Computed values

C2H7N3O2 in P-1, at 3 GPa by HISS (remark: doubtful) => direction-averaged hole mass mh (harmonic mean) 2.550 m_e
NaCa2GaO4 in I-42m by PBEsol => direction-averaged hole mass mh (harmonic mean) 3.427 m_e, C11 159.1 GPa, C12 52.78 GPa, C13 53.15 GPa, C33 42.62 GPa
orthorhombic Tl3KI4 in Cmmm by LDA (remark: doubtful) => direction-averaged hole mass mh (harmonic mean) 0.278 m_e
orthorhombic AlB2N2As in Fmm2 by LAK => direction-averaged hole mass mh (harmonic mean) 0.653 m_e
monoclinic C7H6N2 in P21, pressurized to 1.5 GPa by rVV10 => direction-averaged hole mass mh (harmonic mean) 4.748 m_e
monoclinic C8H18N2S4 in C2/m by r²SCAN+D3(BJ) => direction-averaged hole mass mh (harmonic mean) 2.740 m_e
tetragonal Sr2HFBr2 in P-4m2, constrained to the Ba2HFBr2 lattice by HSE06 (remark: doubtful) => direction-averaged hole mass mh (harmonic mean) 1.271 m_e
cubic CdSn3S4 in P-43m by r²SCAN => direction-averaged hole mass mh (harmonic mean) 0.632 m_e, median optical excitation energy 4.134 eV
Cd4Zn3S6Se in R3m by r²SCAN => direction-averaged hole mass mh (harmonic mean) 0.483 m_e
rhombohedral CdLaPS in R-3m by r²SCAN => direction-averaged hole mass mh (harmonic mean) 1.698 m_e
K2CAs2 in I4/mmm by r²SCAN => direction-averaged hole mass mh (harmonic mean) 0.667 m_e
Se2S in P21, -1.2% biaxial strain in the (001) plane by MN15-L => direction-averaged hole mass mh (harmonic mean) 1.143 m_e
CdSe in R-3m by TASK => direction-averaged hole mass mh (harmonic mean) 0.512 m_e [experimental value: CdSe (P63mc): hole mass = 0.6 m_e (density-of-states)]
HgZn6S7 in R3m by BEEF-vdW => direction-averaged hole mass mh (harmonic mean) 0.588 m_e
SnGe6Se3Te4 in R3m, +0.75% biaxial strain in the (0001) plane by rev-vdW-DF2 => direction-averaged hole mass mh (harmonic mean) 0.877 m_e, strain energy 0.727 meV per atom, mean in-plane stress (negative in compression) 0.644 GPa
MoO3-II in P21/m, +3% shear strain between [100] and [010] by r²SCAN => direction-averaged hole mass mh (harmonic mean) 1.706 m_e, median optical excitation energy 5.871 eV
Pb4S3Se in Pmm2 by r²SCAN+rVV10 => direction-averaged hole mass mh (harmonic mean) 0.274 m_e
orthorhombic SrBa3Ge2O8 in Amm2, strained +1.5% in shear between [100] and [010] by PBEsol (remark: doubtful) => direction-averaged hole mass mh (harmonic mean) 1.732 m_e
monoclinic C18H8N4O2 in C2/m by r²SCAN+D3(BJ) (remark: doubtful) => direction-averaged hole mass mh (harmonic mean) 1.923 m_e
Pb4CdSe5 in I4/mmm by PBEsol (remark: doubtful: the gap is so narrow that the bands may be inverted) => direction-averaged hole mass mh (harmonic mean) 0.218 m_e
C10H10Cl2HgN6O2 in P-1, at 4.5 GPa by r²SCAN+D3(BJ) => direction-averaged hole mass mh (harmonic mean) 1.390 m_e
C6H14Cl2N2O2Zn in P-1, at 3 GPa by rVV10 (remark: doubtful) => direction-averaged hole mass mh (harmonic mean) 4.277 m_e
triclinic C32H34N2O2S2 in P-1, pressurized to 4.5 GPa by LDA (remark: doubtful) => direction-averaged hole mass mh (harmonic mean) 4.030 m_e
ScSbSe3, sheet, -0.8% biaxial strain in its plane by LDA => direction-averaged hole mass mh (harmonic mean) 0.384 m_e
hexagonal LiYO2 in P63/mmc by PBEsol+U => direction-averaged hole mass mh (harmonic mean) 1.293 m_e
orthorhombic C4H6N2Te2Ge in Pmmn by r²SCAN+D3(BJ) (remark: doubtful) => direction-averaged hole mass mh (harmonic mean) 1.310 m_e
tetragonal In2CS in I-42d, uniaxial strain ε = +3% along [110] by GLLB-SC => direction-averaged hole mass mh (harmonic mean) 0.229 m_e
Ge3Cl2Br4 in P-3m1, +3.6% biaxial strain in the (0001) plane, other dimensions held by LDA => direction-averaged hole mass mh (harmonic mean) 1.413 m_e
tetragonal AlKSe2 in I4/mcm, ε_biax = +1.2% in the (001) plane by PBEsol (remark: doubtful) => direction-averaged hole mass mh (harmonic mean) 0.782 m_e
monoclinic As2SSe2 in C2/m, pressurized to 0.5 GPa by vdW-DF-cx (remark: doubtful) => direction-averaged hole mass mh (harmonic mean) 0.337 m_e
zinc aluminate spinel in Fd-3m, +1% [110] uniaxial strain, lateral dimensions fixed by HSE06 (remark: doubtful) => direction-averaged hole mass mh (harmonic mean) 1.104 m_e
tin disulfide (SnS2), nanosheet by GLLB-SC => direction-averaged hole mass mh (harmonic mean) 0.504 m_e